First-principles data

Within r²SCAN+rVV10//rev-vdW-DF2, the elementary step SiCl3OCH(CH3)2* → SiCl2OCH(CH3)2* + Cl* at the Si/Ti-terminated (0001) surface of Ti5Si3 (remark: not checked against measurements; run without spin, with rev-vdW-DF2's change with spin added; the program warned about an electronic state) is found to have a ΔEr (each adsorbed species calculated separately) of -2.49 eV.